Relaxed structures from a DFT study of interstitial Ar in MgZnSe2 (P-4m2)

They can include metastable forms and reference structures, such as a clean host or a free molecule. Learned potentials proposed many of the starting structures, and made any amorphous part.

A periodic cell (ArMg12Se24Zn12), relaxed in DD-RSH-CAM:
49
Lattice="-4.0806 -8.1612 -5.8158 4.0806 -8.1612 5.8158 -8.1612 4.0806 5.8158" pbc="T T T"
Zn -6.276 -6.136 -3.007
Se -2.068 -12.249 -1.524
Se -6.216 -8.257 -1.539
Se -1.978 -8.232 -1.534
Se -6.23 -4.019 -1.537
Se -1.994 -3.99 -1.532
Ar -4.094 -6.117 -1.322
Mg -0.046 -12.238 -0.008
Mg -4.105 -8.246 0.048
Mg -0.008 -8.166 0.022
Mg -8.224 -4.099 -0.018
Mg -0.01 -4.06 0.004
Mg -4.117 -4.007 0.052
Se -0.025 -14.289 1.443
Se -8.094 -2.037 1.443
Se -4.14 -10.242 1.533
Se -0.036 -10.208 1.507
Se -8.146 -6.138 1.483
Se -0.049 -6.109 1.496
Se -4.097 -2.006 1.527
Se 0.004 -2.031 1.502
Se -4.105 -6.128 1.654
Zn -10.086 -2.024 2.811
Zn -6.188 -10.211 2.927
Zn -2.083 -10.171 2.896
Zn -10.177 -6.15 2.877
Zn 1.987 -6.115 2.893
Zn -2.038 -2.093 2.885
Zn -6.122 -2.036 2.936
Zn -6.156 -6.119 2.969
Zn -2.046 -6.12 2.958
Se -6.178 -12.264 4.3
Se -6.169 -8.177 4.328
Se -2.057 -8.166 4.316
Se 2.001 -8.144 4.29
Se -6.142 -4.061 4.335
Se -2.047 -4.079 4.324
Se -6.148 0.009 4.309
Mg -0.021 -8.18 5.791
Mg 4.031 -8.174 5.793
Mg -4.108 -8.14 5.785
Mg -4.089 -4.058 5.805
Mg -0.012 -4.068 5.795
Mg -4.115 -0.024 5.811
Se -4.116 -6.105 7.28
Se -0.111 -6.127 7.258
Se -4.127 -2.042 7.329
Zn -6.139 -6.077 8.691
Zn -2.114 -6.13 8.716

A periodic cell (ArMg12Se24Zn12, charge -1, net moment 1 μB), relaxed in DD-RSH-CAM:
49
Lattice="-4.0806 -8.1612 -5.8158 4.0806 -8.1612 5.8158 -8.1612 4.0806 5.8158" pbc="T T T"
Zn -5.957 -6.113 -2.815
Se -2.019 -12.281 -1.462
Se -6.06 -8.189 -1.475
Se -6.062 -4.075 -1.482
Se -1.922 -8.247 -1.395
Se -1.967 -4.103 -1.41
Mg -4.038 -8.258 0.037
Mg -4.063 -4.099 0.015
Mg -8.094 -3.938 0.049
Mg -8.074 -8.199 0.071
Mg -0.031 -0.062 0.069
Se -4.287 -10.328 1.445
Se -0.031 -6.26 1.516
Se -4.053 -6.175 1.468
Se -8.171 -6.084 1.465
Se -4.028 -2.035 1.485
Se 0.124 -14.334 1.559
Se 0.034 -2.106 1.564
Se -8.166 -1.889 1.564
Ar -1.252 -9.461 2.045
Zn -6.322 -10.445 2.776
Zn -6.124 -6.192 2.839
Zn -10.147 -6.15 2.942
Zn -2.026 -2.053 2.943
Zn -6.07 -1.957 2.856
Zn 1.963 -6.17 2.956
Zn -2.086 -6.142 2.955
Zn -10.107 -2.093 3.031
Zn -3.426 -10.058 3.858
Se -6.13 -8.358 4.034
Se -5.997 -4.061 4.113
Se -2.036 -4.088 4.312
Se -6.113 -12.259 4.447
Se 1.97 -8.18 4.398
Se -6.027 -0.044 4.411
Se -2.323 -7.903 4.64
Mg -8.037 -8.326 5.713
Mg -7.889 -4.22 5.767
Mg -4.106 -4.227 5.816
Mg -0.007 -4.193 5.831
Mg -0.126 -8.145 5.853
Mg -8.089 -0.084 5.893
Mg -4.526 -7.852 6.035
Se -6.81 -6.374 6.666
Se -4.266 -2.143 7.26
Se 0.199 -6.163 7.396
Se -3.693 -5.998 7.578
Zn -5.792 -6.127 8.864
Zn -1.713 -6.128 8.921

A periodic cell (ArMg12Se24Zn12, charge -2), relaxed in DD-RSH-CAM:
49
Lattice="-4.0806 -8.1612 -5.8158 4.0806 -8.1612 5.8158 -8.1612 4.0806 5.8158" pbc="T T T"
Zn -6.329 -6.062 -2.983
Se -2.077 -12.388 -1.637
Se -6.156 -8.119 -1.565
Se -2.156 -4.085 -1.645
Se -6.169 -4.033 -1.587
Se -2.156 -8.882 -1.155
Mg -0.138 -12.05 -0.067
Mg -0.109 -4.213 -0.133
Mg -4.106 -4.035 -0.098
Mg -4.009 -12.17 -0.029
Mg -4.166 -8.19 0.005
Mg -8.145 -8.139 -0.006
Mg -8.143 -4.022 -0.027
Se -0.51 -14.094 1.24
Se -7.629 -1.906 1.234
Se 0.013 -2.095 1.321
Se -0.035 -10.018 1.411
Se -4.063 -6.085 1.419
Se -8.118 -6.103 1.48
Se -3.916 -2.022 1.458
Se -4.212 -10.206 1.575
Se 0.019 -6.091 1.554
Ar -10.283 -3.456 1.836
Zn -2.059 -10.139 2.807
Zn -10.261 -6.323 2.798
Zn -1.897 -2.002 2.848
Zn 1.878 -10.236 2.87
Zn -6.061 -6.142 2.869
Zn -2.025 -6.042 2.856
Zn -5.88 -2.056 2.944
Zn -6.202 -10.227 2.978
Zn -8.693 -2.041 3.672
Se -2.082 -8.078 4.209
Se 1.923 -8.245 4.283
Se -6.177 -8.143 4.323
Se -5.963 -4.144 4.288
Se -1.981 -4.015 4.286
Se -6.093 0.025 4.317
Se -6.21 -12.244 4.365
Mg -8.2 -3.839 5.584
Mg -0.103 -8.131 5.803
Mg 3.904 -8.064 5.812
Mg -4.084 -8.043 5.75
Mg -3.984 -4.091 5.82
Se -4.172 -6.087 7.342
Se -0.225 -6.07 7.269
Se -4.09 -2.042 7.293
Zn -6.127 -2.185 8.712
Zn -2.165 -6.097 8.75

A periodic cell (ArMg12Se24Zn12, charge +1, net moment 1 μB), relaxed in HSE06:
49
Lattice="-4.0806 -8.1612 -5.8158 4.0806 -8.1612 5.8158 -8.1612 4.0806 5.8158" pbc="T T T"
Zn -6.007 -6.377 -2.877
Se -2.076 -12.296 -1.56
Se -2.012 -8.202 -1.62
Se -6.078 -8.324 -1.47
Se -6.103 -4.406 -1.485
Se -2.06 -4.17 -1.548
Mg -3.977 -8.223 -0.045
Mg -8.172 -4.112 0.001
Mg -4.054 -4.09 -0.018
Se 0.016 -10.394 1.383
Se -4.072 -10.296 1.444
Se -4.111 -6.153 1.438
Se 0.011 -6.201 1.434
Se 0.009 -2.1 1.426
Se -8.102 -1.999 1.433
Se -4.127 -1.972 1.417
Se 0.015 -14.357 1.453
Se -8.159 -6.156 1.507
Zn -2.053 -11.234 2.322
Zn -2.049 -5.929 2.651
Zn -2.054 -1.929 2.692
Zn -10.165 -2.085 2.803
Zn -6.1 -10.289 2.876
Zn -10.214 -6.182 2.858
Zn -6.122 -6.145 2.884
Zn -6.108 -2.072 2.897
Zn 1.895 -10.239 3.018
Ar -1.645 -9.473 4.223
Se -6.007 -8.216 4.212
Se -2.105 -3.896 4.221
Se -6.139 -12.238 4.339
Se 1.861 -8.158 4.327
Se -6.105 -4.12 4.275
Se -6.088 -0.043 4.278
Se -2.17 -6.738 4.9
Mg -8.096 -8.318 5.628
Mg 3.996 -8.219 5.736
Mg -8.181 -4.19 5.749
Mg -0.081 -4.173 5.714
Mg -8.154 -0.069 5.737
Mg -4.089 -4.127 5.838
Mg -4.073 -0.045 5.824
Mg -4.221 -7.942 5.992
Mg -0.042 -7.89 5.968
Se -4.079 -2.072 7.348
Se 0.072 -5.971 7.533
Se -4.201 -5.993 7.57
Zn -6.136 -2.089 8.694
Zn -2.056 -6.119 8.798

A periodic cell (ArMg12Se24Zn12, charge +1, net moment 1 μB), relaxed in DD-RSH-CAM:
49
Lattice="-4.0806 -8.1612 -5.8158 4.0806 -8.1612 5.8158 -8.1612 4.0806 5.8158" pbc="T T T"
Zn -6.004 -6.385 -2.87
Se -2.014 -8.201 -1.607
Se -2.077 -12.292 -1.543
Se -6.085 -8.334 -1.456
Se -6.108 -4.411 -1.467
Se -2.054 -4.167 -1.539
Mg -3.983 -8.216 -0.046
Mg -8.181 -4.108 0.002
Mg -4.054 -4.088 -0.024
Se 0.011 -14.352 1.442
Se 0.018 -10.39 1.366
Se -4.07 -10.283 1.437
Se 0.017 -6.201 1.417
Se -4.118 -6.149 1.423
Se 0.004 -2.108 1.419
Se -8.1 -1.992 1.418
Se -4.132 -1.976 1.408
Se -8.157 -6.153 1.492
Zn -2.053 -11.245 2.32
Zn -2.049 -5.936 2.637
Zn -2.059 -1.948 2.702
Zn -10.164 -2.084 2.802
Zn -6.096 -10.285 2.88
Zn -10.215 -6.182 2.855
Zn -6.122 -6.146 2.885
Zn -6.112 -2.07 2.9
Zn 1.888 -10.232 3.02
Ar -1.623 -9.492 4.206
Se -6.004 -8.212 4.227
Se -2.118 -3.92 4.241
Se 1.87 -8.15 4.345
Se -6.106 -4.12 4.284
Se -6.084 -0.035 4.285
Se -6.144 -12.236 4.351
Se -2.163 -6.784 4.887
Mg -8.09 -8.315 5.626
Mg 4 -8.221 5.746
Mg -8.179 -4.189 5.745
Mg -0.082 -4.158 5.717
Mg -8.145 -0.068 5.733
Mg -4.107 -4.116 5.847
Mg -4.078 -0.04 5.824
Mg -4.221 -7.937 5.992
Mg -0.034 -7.894 5.973
Se -4.078 -2.065 7.341
Se 0.08 -5.964 7.519
Se -4.206 -5.987 7.564
Zn -6.136 -2.086 8.695
Zn -2.052 -6.112 8.795
